crystal & symmetry & case & functional & remark & result \\
\hline
a-InZnO (In:Zn = 2:1) & - & O atom (neighbours Zn at 1.94 Å (which has 4 O), In at 2.15 Å (6 O), Zn at 2.21 Å (5 O), In at 2.23 Å (5 O)), quenched, defect-free, sample ID 4, 1 eV broadening applied, energy calibrant: measured ZnO peak & r²SCAN with a full core hole & such values missed their lab check; a learned potential made the glass & O K-edge onset energy (σ = 0.25 Mb) 531.39 eV; center of mass of the O K-edge XAS spectrum between 528 and 548 eV 538.38 eV; O K-edge XAS peak position (1st of 3 peaks) 532.9 eV; O K-edge NEXAFS peak energy (2nd peak out of 3) 538.1 eV; position of the 3rd of 3 oxygen K-edge X-ray absorption peaks 542.9 eV \\
amorphous In-Ga-Zn-O (In:Ga:Zn = 1:4:1) & - & O atom (bonded to 3 Ga; 2.63 Å from the defect) at interstitial H (charge -1; as H on metal; nearest metals Zn at 1.6 Å, Ga at 1.8 Å, Ga at 2.4 Å, Ga at 2.8 Å and Ga at 2.9 Å) & DFT-r2SCAN & such values missed their lab check; a learned potential made the glass; usually not the lowest form at this charge; includes a lasting rearrangement of the glass & ¹⁷O quadrupolar coupling constant C_Q 6.42 MHz; η (EFG) 0.43 \\
hydroxylated m-ZrO2(-111) slab with 4.5 bridge-bonded OH per nm² of surface & - & P atom (bonded to 3 O and C) of intact adsorbed BuPO3H2, coverage 0.75 × 10¹⁴ cm⁻² & HSE06 ΔSCF on r²SCAN+rVV10 geometries & not checked against measurements; at best metastable, as a reacted form is lower & core-level P 2p3/2 binding-energy shift (relative to P bonded to 3 O and C in gaseous BuPO3H2) -1.02 eV \\
amorphous In-Ga-Zn-O (In:Ga:Zn = 1:3:6) & - & Ga atom (bonded to 4 O; 2.92 Å from the defect) at an O vacancy holding one H (charge -1; as H on metal; the missing O was bonded to 1 In, 1 Ga and 2 Zn; nearest metals Zn at 1.6 Å, Zn at 1.8 Å, Ga at 2.2 Å, In at 2.3 Å and Zn at 2.6 Å) & DFT-r2SCAN & such values missed their lab check; a learned potential made the glass; it may ionize in a larger cell; metals trap two of the electrons, and in HSE06 such forms are almost never as stable as charge +1; the sign means little, as η is near 1 & quadrupole interaction constant C_Q of the ⁷¹Ga nucleus -13.7 MHz; η (EFG) 0.95 \\
bilayer of GaSe-type Ga2SSe (Se-Ga-Ga-S from the bottom) on ZrS2 sliding from AbC AccA to AbC BaaB stacking & - & stacking listed bottom to top, anions in uppercase, layers strained to a common in-plane lattice constant & rev-vdW-DF2 & not checked against measurements & cell parameter a 3.676 Å; change in the electrostatic potential offset (upper vacuum plateau minus lower) -85.9 mV; half the magnitude of the change in 2D out-of-plane polarization on switching 0.380 pC/m \\
XeF2 adsorption on clean Ia-3 Y2O3(111) & - & coverage 0.52 per nm², reacted: split into Xe (on Y) and 2 × F (on Y), 2 Xe-F bonds opened & rev-vdW-DF2//r²SCAN+rVV10 & not checked against measurements; other products may be lower & E_ads for reactive adsorption from the gas phase (negative if exothermic) -4.09 eV \\
N vacancy near the interface of SiO2 on Si3N4 (model 2) & - & 2.2 Å into the a-Si3N4 layer from interface 2, bonded to 3 Si, EF at EV(a-Si3N4), reference: N2 molecules & DFT-HSE06 & one site in one model; not checked against measurements & ΔEf, charge state +1 0.62 eV; ΔEf, charge state 0 3.70 eV; ΔEf, charge state -1 6.30 eV; ΔEf, charge state -2 10.84 eV \\
rhombohedral yttrium oxyfluoride & - & Be_Y & DD-RSH-CAM & the host's gap may be too wide; this method missed its lab check & ε(+1/-1) − Ev 2.91 eV; Ec − ε(+1/-1) 5.62 eV \\
a-GaZnO (Ga:Zn = 5:1) & - & Ga atom (bonded to 4 O; 3.06 Å from the defect) at interstitial H (charge +1; as a hydroxyl; nearest metals Ga at 2.4 Å, Ga at 2.5 Å, Ga at 2.9 Å, Ga at 3.1 Å and Zn at 3.3 Å) & DFT-r2SCAN & not checked against measurements; a learned potential made the glass; without the cell's charged background, about 0.2 eV higher per unit of positive charge; with the core hole its sign may differ & initial-state Ga 1s core-level binding energy shift relative to the Ga average in the defect-free film -0.05 eV; Ga 1s BE shift (initial state only, same atom, defective minus pristine) -0.04 eV \\
Σ = 3 (112)/[1-10] symmetric tilt boundary in CsCl-structured IrAl & - & uniaxial strain normal to the GB at 0 K (transverse lattice clamped), 40-site supercell, 4.2 Å minimum lateral extent, 12 Å between boundaries, 450 eV cutoff, strain measured from the clean bicrystal & DFT-r2SCAN & not fully relaxed & max. cavity radius r_max (to nearest nucleus, ε = 15%) 2.6 Å; max. lateral slip, neighbouring atoms, 15% strain 1.6 Å \\
RuAl & Pm-3m & Y migration by the vacancy mechanism, on Ru's site, paired with a vacancy of Ru & DFT-r2SCAN & not checked against measurements; an upper bound; activation energies built on it missed their lab check & barrier to long-range 3D migration 2.18 eV; highest transition-state energy among the impurity hops, referenced to the ground-state impurity–vacancy complex 1.18 eV \\
an extra Ag atom in silicon-rich hydrogenated amorphous silicon nitride (SiN:H) with 13% H & - & mean over cells' lowest sites & HSE06 on r²SCAN geometries & not checked against measurements; the glass is a bond-switching model; charge or spin leaves the guest in some cells; inside a band & ε(+2/+1) − Ev -0.10 eV \\
TiC & Fm-3m & Os on Ti's site, rich limits set by the pure elements or spontaneous vacancies, ignoring other compounds & DFT-r2SCAN & not checked against measurements & defect formation energy of dissolved Os, Ti-rich chemical potentials, bulk Os reference 2.04 eV; defect formation energy of dissolved Os, C-rich chemical potentials, bulk Os reference 1.24 eV \\
the aqueous cleavage of the Si-Si bond of Si(OH)2-Si on an edge of a ten-atom cage cut from silicon and capped with H, as on a (100) face (a cluster model of silicon) by water (helped by NH3) & - & 3 further explicit waters, etchant at 1 mol/L, associative path & ωB97M-V/SMD//B3LYP-D4 & this method missed its lab check & ΔGRC relative to isolated reactants (T = 25 °C) 9.9 kJ mol⁻¹; Gibbs free energy of the first transition state (Si-O bond formation and H transfer) relative to the separated reactants at 25 °C 46.8 kJ mol⁻¹; G_rel of the 1st intermediate (adduct, T = 25 °C, referenced to separated reactants) 33.1 kJ mol⁻¹; Gibbs free energy ΔG at 25 °C of the second transition state, in which the Si–Si bond breaks, referenced to infinitely separated reactants 35.5 kJ mol⁻¹; Gibbs energy of the 2nd intermediate with respect to the infinitely separated reactants at 25 °C (bond ruptured, new group attached to the centre) 3.8 kJ mol⁻¹; ΔG(separated reactants → H-transfer TS3) at 25 °C 20.6 kJ mol⁻¹ \\
Ge(111), with one H on each top Ge atom, after adsorbing 9.6 H per nm² & - & 1.25 nm² cell & r²SCAN+rVV10 & a rebuilt layer, which a real surface needn't reach; from a provisional projection & arithmetic mean of the H-Ge ICOHP over added H atoms bonded to 1 Ge -6.02 eV; mean H-Ge bond order (ICOBI) for added H bonded to 1 Ge 0.95 \\
Pbcn-phase HfO2 with Gd substituting 6.25% of the cations, compensated by O vacancies at 1.56% of O sites & - & +3% biaxial strain relative to the polar phase's (111) plane, lowest-energy orientation for this phase, one Hf30Gd2O63 SQS cell & r²SCAN+rVV10 & - & volume per cation 36.40 Å^3; mean in-plane stress (tensile positive) 4.9 GPa \\